Within HISS, Co substituting for Ti in tetragonal TiSrO$_3$ (net spin 4 μB at charge -1 and 3 μB at charge -2) (remark: depends on the cell's size; may include a distortion of the host itself; such barriers missed their lab check, and real ones can be far lower) is found to have a classical electron trapping barrier from configuration-coordinate potential energy curves, defect charge -1 before capture of 0.24 eV, a Marcus activation energy for electron capture by the defect in charge state -1 of 0.26 eV and a Marcus-theory energy barrier to hole capture, initial charge -2 of 0.19 eV.
Within LAK on r2SCAN geometries, an In atom (bonded to 5 O at 2.03 to 2.28 Å) in amorphous oxide with a metal composition of In:Ga:Zn = 3:2:1 (defect-free, quenched sample 8) (remark: such values missed their lab check, which had only other elements; a learned potential made the glass) is found to have an indium-115 quadrupolar coupling C_Q of 255 MHz.
Within r2SCAN+rVV10, the reaction O-SiH(NMe2)2* + OH → O-SiH(NMe2)(NMeCH2)* + H2O (hydrogen abstraction by a radical; following O-H* + SiH(NMe2)3 → O-SiH(NMe2)2* + HNMe2; the grafted Si is bonded to one O of the surface) on (101) face of α-cristobalite (SiO$_2$) bearing 4.9 single silanols (≡Si–OH) per square nanometre (1.63 nm² cell) (remark: not checked against measurements; no saddle was found; the barrier from the intact adsorbed state is unknown) is found to have an E$_{TS}$ − E$_{IS}$ (activation barrier from the start of the path) of 0.00 eV and an overall E$_a$ (max. rise from any state to a later state, incl. desorption) of 0.78 eV.
Within r2SCAN+rVV10 on rescaled PBEsol geometries, the Mn solute atom at the (0001) surface of Ru (P6$_3$/mmc, #194) (unreconstructed, with the A step (close-packed, with a square microfacet), on the vicinal (01-19) surface with terraces 10.5 Å wide on average, between A and B steps in turn, one Mn per 8.1 Å of step, with Mn in place of a top-layer Ru atom in the terrace's middle) (remark: this functional magnetizes the slab) is found to have a local magnetic moment on Mn of 3.8 μ_B.
Within r2SCAN+rVV10, the ligand transfer F* + HBr → Br* + HF, which hands Br to a top Hf atom (originally bonded to 6 F) on HfF4(100) (1.52 nm² cell) (remark: this method missed its lab check on barriers; a lower path may exist; a more strongly bound state lies off this path) is found to have an overall activation barrier including product desorption (maximum energy increase from any state to a subsequent one) of 0.94 eV.
The reaction Si2Cl6(g) → SiCl3* + SiCl3* (dissociative adsorption) at two neighbouring rebonded atoms at a step's foot (bare Si and bare Si) on otherwise H-covered Si(001)-(2×1) with SB steps (rebonded) (4.73 nm² cell) was studied in r2SCAN+rVV10 (remark: not checked against measurements), where its reactant adsorption energy (negative if bound) equals -1.29 eV and its ΔE$_{rxn}$ from the separated reactants to the product equals -3.12 eV.
Rh substituting for Ta in orthorhombic Ta$_3$N$_5$ (on the 8f site with 6 N neighbours at a mean 2.09 Å) was studied in r2SCAN with HSE06 band edges (remark: such peaks were too low in GaN), where its emission peak energy for radiative hole capture in charge state -2 equals 0.85 eV.
An O atom (bonded to 2 In and 2 Zn; 3.00 Å from the defect) at interstitial H (charge -1; as H on metal; nearest metals Zn at 1.7 Å, Zn at 1.7 Å, Zn at 2.6 Å, Zn at 2.7 Å and Zn at 3.0 Å) in amorphous oxide with a metal composition of In:Ga:Zn = 2:1:3 was studied in DFT-r2SCAN (remark: not checked against measurements; a learned potential made the glass; usually not the lowest form at this charge; includes a lasting rearrangement of the glass; without the cell's charged background, about 0.2 eV higher per unit of positive charge; with the core hole its sign may differ), where its initial-state contribution to the O 1s binding energy shift from the average over O atoms in the defect-free film equals -0.33 eV and its initial-state chemical shift of the O 1s XPS binding energy from the same atom's defect-free value equals -0.03 eV.
Sn substituting for Al in ordered In$_{0.5}$Al$_{0.5}$P (P$\bar{4}$m2, #115) was studied in DD-RSH-CAM (remark: a lower state may be missing; a charge may not be stable; this method missed its lab check on levels), where its PL FWHM (300 K, hole capture, initial charge 0) equals 0.33 eV.
Within B3LYP-D4/C-PCM, the second transition state in the aqueous cleavage of the Si-H bond of SiH-H on an edge of a ten-atom cage cut from silicon and capped with H, as on a (100) face (a cluster model of silicon) by OH⁻ with N(CH3)4⁺ (3 further explicit waters, etchant at 1 mol/L, its parts already together, associative path; at this point: Si-H breaks) is found to have a Si-H bond distance (bond to the leaving group) of 2.455 Å and a modulus of the imaginary frequency ω$_i$ of 128 cm^-1.
CH$_3$ adsorbed on Rh(211) precovered with 1.7 hfac per nm² (1.78 nm² cell, hfac: hexafluoroacetylacetonate) was studied in rev-vdW-DF2 (remark: the layer has a lower arrangement that the search missed; the search may have missed a lower arrangement of the layer), where its shortest C–Rh bond length between adsorbate and surface equals 2.10 Å, its shortest H–Rh bond length between adsorbate and surface equals 1.94 Å and its d$_{max}$(C-H) within the adsorbate equals 1.15 Å.
Within DFT-HSE06, a Mn–Sc defect pair (Mn$_{Ga}$–Sc$_{Ga}$) in GaN (charge +2, spin 1, about Cs symmetry, nucleus: Ga with 4 N at 1.92 to 2.06 Å, 3.27 Å from the atom with the most spin, mean of 2 alike) (remark: the isotropic part lacks core polarization) is found to have an A$_{iso}$(⁶⁹Ga) of 26.9 MHz and an anisotropic part (A∥ − a$_{iso}$)/2 of the ⁶⁹Ga hyperfine interaction of 1.48 MHz.
Ru on Ir's site in IrSi (Pnma) (rich limits set by the pure elements or spontaneous vacancies, ignoring other compounds) was studied in DFT-r2SCAN (remark: not checked against measurements), where its defect formation energy of dissolved Ru, Ir-rich chemical potentials, bulk Ru reference equals 0.39 eV and its defect formation energy of dissolved Ru, Si-rich chemical potentials, bulk Ru reference equals -1.08 eV.
[Ge(OH)$_5$]⁻ + C$_6$H$_6$O$_3$ = [Ge(C$_6$H$_5$O$_3$)(OH)$_4$]⁻ + H$_2$O (aqueous) (ligand, in any protonation state: maltolate) was studied in DLPNO-CCSD(T)/CBS//B3LYP-D4 plus ωB97M-V/SMD solvation with no outer waters (remark: not checked against measurements, and ωB97M-V/SMD's mean absolute error on binding constants is 9.3 log units), where its common logarithm of the reaction equilibrium constant at 25 °C equals 1.4.
Within LC-ωPBE-D3(BJ)/SMD//B3LYP-D4, SiH(OH)$_2$-SiH$_3$ + OH⁻ + N(CH$_3$)$_4$⁺ (aqueous Si–Si cleavage, Si cluster model) (3 further explicit waters, etchant at 1 mol/L, its parts already together, associative path) (remark: this method missed its lab check; no saddle was found, so a constrained structure stands in for it) is found to have a G(TS1) − G(separated reactants) for Si–O formation at 25 °C of 32.4 kJ/mol.
the post-reaction complex for the gas-phase ligand metathesis Nb(CH$_3$)$_2$F$_3$ + Al(CH$_3$)$_3$ → Nb(CH$_3$)$_3$F$_2$ + Al(CH$_3$)$_2$F (singlet) was studied in ωB97X-D3(BJ), where its d(Nb–F) for the bond broken by the reaction equals 2.18 Å, its Mayer bond index of the Nb-F bond that the reaction cleaves equals 0.36, its d(Al–C) for the bond broken by the reaction equals 3.55 Å, its Mayer bond index of the Al-C bond that the reaction cleaves equals 0.00, its Nb-C internuclear distance for the bond formed in going from reactants to products equals 2.14 Å and its Mayer bond order (MBO) of the Nb–C bond created during the reaction equals 1.20.
gaseous Co(SiH3)(CO) (name: carbonyl(silyl)cobalt) was studied in CCSD(T)//ωB97X-D3(BJ) (remark: not checked against measurements), where its adiabatic ionization potential with rearrangement of the cation equals 7.42 eV.
Within RPBE//r2SCAN+rVV10, the etch step HCl(g) → Cl (on 3 Ti) + H (on 3 Ti) (HCl breaking its H-Cl bond) on Ti-terminated TiN(111) slab, bare (0.93 nm² cell) (remark: not checked against measurements; its electronic state is in doubt; r2SCAN+rVV10's magnetism here may be an artefact) is found to have a ΔE from the separated reactants to the product of -3.08 eV.
Within r2SCAN on r2SCAN+rVV10 geometries, an O atom (bonded to C and Hf) of intact adsorbed Hf(OEt)4 on Mo(110) (clean surface) (coverage 0.65 per nm²) is found to have a Bader charge on O in the ground state of -1.24 e, a final-state partial charge on O from Bader analysis, including the charge of the core hole of -0.72 e and an adsorbate's uptake of Bader electrons in response to core ionisation (overstates the charge transfer) of 0.66.
an intermediate in the gas-phase ligand-exchange reaction NbHCl$_4$ + BH$_3$ → NbH$_2$Cl$_3$ + BH$_2$Cl (singlet, with both the old and the new bonds) was studied in PBE0-D3(BJ)//ωB97X-D3(BJ) (remark: not checked against measurements), where its enthalpy minus the summed enthalpies of the isolated reactants, all at 298 K equals -89.3 kJ/mol.
An O atom (bonded to 3 Ga; 3.73 Å from the defect) at interstitial H (charge -1; as H on metal; nearest metals Ga at 1.6 Å, Ga at 2.3 Å, Ga at 2.6 Å, Ga at 3.0 Å and Ga at 3.2 Å) in amorphous Ga-Zn mixed oxide with a molar Ga-to-Zn ratio of 5:1 was studied in DFT-r2SCAN (remark: such values missed their lab check; a learned potential made the glass; usually not the lowest form at this charge), where its ¹⁷O quadrupolar coupling constant C_Q equals 3.97 MHz and its electric field gradient asymmetry parameter equals 0.58.
Mg/ZrN(100) (single adatom, bare surface) was studied in transition-state theory on rev-vdW-DF2 with r2SCAN+rVV10's prefactor (remark: the same calculation in r2SCAN+rVV10 missed its lab check on barriers; the program warned about an electronic state), where its jump rate per path along the easiest diffusion direction at 25 °C equals 7.2e+06 s⁻¹, its jump rate per path along the easiest diffusion direction at 100 °C equals 1.2e+08 s⁻¹, its jump rate per path along the easiest diffusion direction at 250 °C equals 2.9e+09 s⁻¹ and its jump rate per path along the easiest diffusion direction at 400 °C equals 1.7e+10 s⁻¹.
Within rev-vdW-DF2 on r2SCAN+rVV10 geometries, the reaction La-O + NH3 → La-NH2 + H-O of one molecule with one La-O bond in amorphous La2O3 (mean over 3 typical bonds) (remark: the same calculation in r2SCAN+rVV10 missed its lab check on reaction energies; a learned potential made the glass; the search is unsure in glasses with a metal; at some sites the attacked bond doesn't fully break; at some sites it includes a lasting rearrangement of the glass) is found to have a ΔE$_r$ with respect to the isolated gas molecule and the empty glass host (exothermic if < 0) of 0.41 eV.
A W atom (in C4O4W; bonded to 4 C, and to 2 Ta of the surface) of the adsorbed product of the step W(CO)5* → W(CO)4* + CO* (earlier: W(CO)6 dissociates at its bond to CO) on Ta(110) (clean surface) (coverage 0.81 per nm²) was studied in RPBE ΔSCF on r2SCAN+rVV10 geometries (remark: its lab check passed, but had no case like this; its calibration, in a metal, may not carry over; the product may have lower forms; less sure for a transition metal in a compound), where its W 4f7/2 BE (vs. E$_F$, one-point calibration to experiment) equals 31.23 eV.